Calculated properties

formula	symmetry	theory	DD-r²SCANH E<sub>g</sub>(min. direct) − E<sub>g</sub>(fundamental) [eV]
Pb2CdS3	C2/m	DD-r2SCANH with spin-orbit coupling	0.33
orthorhombic ZnSO<sub>4</sub>	Pnma	DD-r2SCANH with spin-orbit coupling	0.09
orthorhombic Ba<sub>2</sub>LuH<sub>3</sub>O<sub>2</sub>	Cccm	DD-r2SCANH with spin-orbit coupling	0.20
triclinic Li<sub>2</sub>Al<sub>2</sub>W<sub>3</sub>TeO<sub>16</sub>	P1	DD-r2SCANH with spin-orbit coupling	0.08